Computed values

Calculations on beta-Ge3N4 in P63/m (-1% biaxial strain in the (0001) plane) with PBE0@PBE yield a theoretical electronic band gap of 4.09 eV.
Calculations on CdSSeZn in P3m1 (ε_biax = +0.5% in the (0001) plane) with PET-OMat-S (machine-learned potential) yield an atomic volume of 25.0 Å^3/atom.
With SevenNet-0 (machine-learned potential), we obtain for AuCuK2O4 in Amm2 (remark: without LO-TO splitting) a top zone-centre optical mode of 587 cm⁻¹.
Calculations on delafossite copper indium oxide (+1.6% (10-10) biaxial strain, out-of-plane dimension fixed) with PBE yield an avg. NN distance r_NN of 1.965 Å, a d_min(In–first shell) of 2.227 Å and a longest In–neighbour distance in the first coordination sphere of 2.244 Å.